short-circuited Ni(001)/PbZr$_{0.5}$Ti$_{0.5}$O$_3$(001)/Ni(001) capacitor with a tetragonal P4mm film, 17 cation planes thick, ending in PbO, ordered alloy, fcc Ni strained to fit the film, single domain, planes counted from the interface that the polarization points away from by r²SCAN+rVV10 (remark: not checked against measurements; an interface reacted) → average Bader charge of the cations in cation plane 13 1.40 e, average Bader charge of the cations in cation plane 14 2.45 e, average Bader charge of the cations in cation plane 15 1.40 e, average Bader charge of the cations in cation plane 16 2.45 e, average Bader charge of the cations in cation plane 17 0.89 e